{"formula": "wurtzite indium nitride", "case": "Rh on the In site (Rh_{In})", "xc": "hybrid DFT (HSE06)", "shortest Rh–N bond length, q = +2 [Å]": 1.93, "off-center distance of the Rh dopant, charge state +2 [Å]": 0.03}